Simulation summary

Trichloro(cyclopentadienyl)hafnium adsorbed on a full inhibitor layer of acetylacetone (enol) (bound by Hacac + OH* → C5H7O2* + H2O; 3.3 per nm²), less one molecule per cell, on amorphous HfO2 surface with an OH density of 6.7 nm⁻² (supercell area of 1.19 nm²) was studied in rev-vdW-DF2//r2SCAN+rVV10 (remark: not checked against measurements; one patch of a glass that a learned potential made), where its non-dissociative adsorption energy (negative if bound) equals -0.44 eV.
Within transition-state theory on r2SCAN+rVV10, the reaction O-H* + RuCp2 → O-Ru(C5H5)* + CpH (RuCp2 = bis(cyclopentadienyl)ruthenium) on α-cristobalite SiO2(101) with 4.9 single silanols per nm² (1.63 nm² cell, gas at 10 Pa) (remark: this method missed its lab check on sticking probabilities) is found to have an Arrhenius E_a of the reaction from the adsorbed state at 250 °C of 1.82 eV, a log10(A / s⁻¹) for the reaction from the adsorbed state at 250 °C of 12.5, a log10(k/s⁻¹) from the adsorbed state at 250 °C of -5.0, a log k_b (base 10, backward reaction, s⁻¹) at 250 °C of 7.3 and a log10 of the one-way (forward) rate per site in s⁻¹ at 250 °C, with no reverse reaction of -10.5.
MoCl5 adsorbed on a full inhibitor layer of diethyl disulfide (bound by Et2S2 → 2 C2H5S*; 2.8 per nm²), less one molecule per cell, on bare (100) face of TiN (cell footprint 1.78 nm², gas pressure set to 10 Pa) was studied in transition-state theory on optB88-vdW//r2SCAN+rVV10 (remark: not checked against measurements; the adsorbed precursor is ionized, so this holds only at about one per cell; with estimated vibrations), where its log10(equilibrium coverage) of the molecularly adsorbed species at 400 °C, as a fraction of sites and with reactions neglected equals -0.7.
Bis(ethylbenzene)molybdenum adsorbed on a full inhibitor layer of butanethiol (bound by BuSH → C4H9S* + ½ H2; 6.1 per nm²), less one molecule per cell, on bare (110) face of tungsten (supercell area of 1.48 nm²) was studied in r2SCAN+rVV10 (remark: the reference layer relaxed to a lower form), where its d_min(H_molecule–H_inhibitor) equals 2.10 Å, its Δz of the precursor's Mo from the undisturbed layer's top heavy atom, positive above it equals 2.7 Å and its net charge of the adsorbed molecule by Bader charge analysis equals 0.01 e.
Within transition-state theory on rev-vdW-DF2//r2SCAN+rVV10, the reaction AlEt3 → C6H14Al* + H* (by C-H scission; AlEt3 = triethylaluminium) at a full inhibitor layer of aniline (bound by aniline → C6H6N* + ½ H2; 5.4 per nm²) on bare (111) face of copper (cell footprint 1.48 nm², gas pressure set to 10 Pa) (remark: not checked against measurements; from a constrained structure, not a true saddle; the final products' energy is unknown; with estimated vibrations) is found to have a log10 of the net turnover frequency in s⁻¹ at 150 °C, neglecting competing reactions of -44.9, a log10 of the net turnover frequency in s⁻¹ at 250 °C, neglecting competing reactions of -36.5 and a log10 of the net turnover frequency in s⁻¹ at 350 °C, neglecting competing reactions of -30.8.
Within transition-state theory on r2SCAN+rVV10, bis(cyclopentadienyl)dimethylhafnium adsorbed on a full inhibitor layer of aniline (bound by aniline → C6H6N* + ½ H2; 1.9 per nm²) on bare Ru(0001) (1.57 nm² cell) (remark: not checked against measurements; with estimated vibrations) is found to have an Arrhenius parameter E_a of molecular desorption at 250 °C of 0.82 eV, a log10 of the pre-exponential for desorption of the adsorbed molecule without reaction, in s⁻¹, at 250 °C of 17.8, a base-10 logarithm of the rate constant for desorption of the intact molecule in s⁻¹ at 150 °C of 8.0, a base-10 logarithm of the rate constant for desorption of the intact molecule in s⁻¹ at 250 °C of 9.9 and a base-10 logarithm of the rate constant for desorption of the intact molecule in s⁻¹ at 350 °C of 11.1.